DFT results

Within DFT (PBEsol), PtSnS (space group Pca21) (remark: doubtful) is found to have a mean clamped-ion dielectric constant of 19.74 and an isotropically averaged refractive index n(λ → ∞) of 4.443.

CsSbTe2 (space group R3m) was studied in DFT (PBEsol) (remark: doubtful), where its mean clamped-ion dielectric constant equals 13.01, its Tr(κL)/3 at 300 K equals 1.214 W/(m K), its phonon thermal conductivity κph in the plane normal to c at 300 K equals 1.308 W/(m K), its c-axis lattice thermal conductivity at 300 K equals 1.026 W/(m K), its direction-averaged lattice contribution to the thermal conductivity at 300 K with every element isotopically pure equals 1.217 W/(m K) and its isotropically averaged refractive index n(λ → ∞) equals 3.607.

Within DFT-LDA, Ga4CO4 (space group I-4) is found to have a mean clamped-ion dielectric constant of 4.415, an isotropically averaged refractive index n(λ → ∞) of 2.101 and a Δn (ne − no) of 0.049.

Within r2SCAN meta-GGA, Ag2AsPN4 (space group I-4) is found to have a mean clamped-ion dielectric constant of 5.992 and an isotropically averaged refractive index n(λ → ∞) of 2.448.

Within DFT (PBEsol), Sr2MgAs2 (space group Cmc21) (remark: doubtful) is found to have a mean clamped-ion dielectric constant of 8.857 and an isotropically averaged refractive index n(λ → ∞) of 2.976.

Within r2SCAN meta-GGA, Zn2Hf2S5O (space group P1) is found to have a mean clamped-ion dielectric constant of 7.185 and an isotropically averaged refractive index n(λ → ∞) of 2.680.

Within DFT (PBEsol), ordered Cd0.2Hg0.2Zn0.6S (space group R3m) (remark: doubtful) is found to have a mean clamped-ion dielectric constant of 6.977 and an isotropically averaged refractive index n(λ → ∞) of 2.642.

Within r2SCAN meta-GGA, Ga2STe2 (space group Cm) is found to have a mean clamped-ion dielectric constant of 7.687 and an isotropically averaged refractive index n(λ → ∞) of 2.772.

ordered CuGaTe0.5S1.5 (space group C2) was studied in DFT (PBEsol) (remark: doubtful), where its mean clamped-ion dielectric constant equals 10.49 and its isotropically averaged refractive index n(λ → ∞) equals 3.240.

NaO2Cl (space group C2/c) was studied in AK13, where its mean clamped-ion dielectric constant equals 2.229 and its isotropically averaged refractive index n(λ → ∞) equals 1.493.

CaGa2SiN4 (space group I-42m) was studied in r2SCAN+D4, where its mean clamped-ion dielectric constant equals 5.341, its isotropically averaged refractive index n(λ → ∞) equals 2.311 and its Δn (ne − no) equals -0.053.

Zn4Te3Se (space group Amm2) was studied in DFT (PBEsol) (remark: doubtful), where its mean clamped-ion dielectric constant equals 8.132 and its isotropically averaged refractive index n(λ → ∞) equals 2.852.

Within r2SCAN+D3(BJ)-ATM, CaMg5P4 (space group P-3m1) (+2.4% biaxial strain in the (0001) plane) is found to have a mean clamped-ion dielectric constant of 7.495, an isotropically averaged refractive index n(λ → ∞) of 2.738 and a Δn (ne − no) of 0.054.

Ga2AlBP4 (space group Amm2) was studied in DFT (PBEsol) (remark: doubtful), where its mean clamped-ion dielectric constant equals 10.54 and its isotropically averaged refractive index n(λ → ∞) equals 3.247.

BeNaAgSiSe4 (space group I-4) was studied in r2SCAN+D3(BJ), where its mean clamped-ion dielectric constant equals 5.894, its isotropically averaged refractive index n(λ → ∞) equals 2.428 and its Δn (ne − no) equals -0.126.

Within r2SCAN+D3(BJ)-ATM, NaYAs2O7 (space group C2) (-1% uniaxial strain along [100]) is found to have a mean clamped-ion dielectric constant of 2.901 and an isotropically averaged refractive index n(λ → ∞) of 1.703.

Within r2SCAN+D3(BJ), LiAgGa2Se4 (space group I-4) is found to have a mean clamped-ion dielectric constant of 6.348 and an isotropically averaged refractive index n(λ → ∞) of 2.520.

BeCdSn2P4 (space group I-4) was studied in r2SCAN meta-GGA (remark: doubtful), where its mean clamped-ion dielectric constant equals 10.34 and its isotropically averaged refractive index n(λ → ∞) equals 3.216.

Within r2SCAN+D3(BJ), Li2LaYSe4 (space group P2/m) is found to have a mean clamped-ion dielectric constant of 5.992 and an isotropically averaged refractive index n(λ → ∞) of 2.448.

InAl2PAs2 (space group I-4m2) was studied in DFT (PBEsol) (remark: doubtful), where its mean clamped-ion dielectric constant equals 10.49, its Tr(κL)/3 at 300 K equals 17.14 W/(m K), its phonon thermal conductivity κph in the plane normal to c at 300 K equals 20.00 W/(m K), its direction-averaged lattice contribution to the thermal conductivity at 300 K with every element isotopically pure equals 17.17 W/(m K) and its isotropically averaged refractive index n(λ → ∞) equals 3.238.

cadmium hafnate (space group Cmcm) was studied in r2SCAN meta-GGA, where its mean clamped-ion dielectric constant equals 4.717 and its isotropically averaged refractive index n(λ → ∞) equals 2.172.

Within r2SCAN meta-GGA, BiSb3O8 (space group C2) is found to have a mean clamped-ion dielectric constant of 4.889 and an isotropically averaged refractive index n(λ → ∞) of 2.211.

Ca2SiSe4 (space group Ama2) was studied in r2SCAN+D3(BJ), where its mean clamped-ion dielectric constant equals 5.429 and its isotropically averaged refractive index n(λ → ∞) equals 2.330.

Within AM05, BaSrSn2N4 (space group I-4) (+1% uniaxial strain along [110]) (remark: doubtful) is found to have a mean clamped-ion dielectric constant of 6.632 and an isotropically averaged refractive index n(λ → ∞) of 2.575.

Cd5S3Se2 (space group I-4m2) was studied in r2SCAN+D3(BJ) (remark: doubtful), where its mean clamped-ion dielectric constant equals 5.913 and its isotropically averaged refractive index n(λ → ∞) equals 2.432.

ordered In0.5Al0.25Ga0.25Se (space group P1) (+1.6% biaxial strain in the (001) plane, other dimensions held) was studied in r2SCAN meta-GGA, where its mean clamped-ion dielectric constant equals 8.007 and its isotropically averaged refractive index n(λ → ∞) equals 2.830.

CdHgZn2S4 (space group R3m) was studied in DFT (PBEsol) (remark: doubtful), where its mean clamped-ion dielectric constant equals 7.319 and its isotropically averaged refractive index n(λ → ∞) equals 2.705.

Within DFT (PBEsol), YInGaAlN4 (space group Pm) is found to have a mean clamped-ion dielectric constant of 6.758 and an isotropically averaged refractive index n(λ → ∞) of 2.600.

YTeF (space group C2/m) was studied in r2SCAN+D3(BJ)-ATM (remark: doubtful), where its mean clamped-ion dielectric constant equals 6.628 and its isotropically averaged refractive index n(λ → ∞) equals 2.574.

Within r2SCAN+D3(BJ)-ATM, ordered Mg0.25Cd0.75Se (space group P-43m) is found to have a mean clamped-ion dielectric constant of 5.752, an isotropically averaged refractive index n(λ → ∞) of 2.398 and a Δn (ne − no) of 0.000.

ordered Zn0.5Hg0.5O (space group C2/c) (-4.5% biaxial strain in the (001) plane, other dimensions held) was studied in DFT (PBEsol) (remark: doubtful), where its mean clamped-ion dielectric constant equals 7.200 and its isotropically averaged refractive index n(λ → ∞) equals 2.683.

MgZnCuInS4 (space group I-4) was studied in DFT (PBEsol) (remark: doubtful), where its mean clamped-ion dielectric constant equals 7.005 and its isotropically averaged refractive index n(λ → ∞) equals 2.647.